Calculated properties

Task: estimate the RPBE result for Ta substituting for Al at the Σ5 (310)[001] symmetric tilt grain boundary in CsCl-type RuAl (1.18 solute atoms per nm²) (remark: not checked against measurements; the solute's site lies off the boundary plane).
Answer: minimum E$_{seg}$ with respect to an equivalent bulk RuAl site (negative if bound) 0.28 eV